Ba2SrS3, (100)-oriented film, slab thickness ca. 11 Å, Miller indices {110} in the underlying cubic lattice, Ca substitution at the outermost Ba positions | r²SCAN | electron affinity 2.5 eV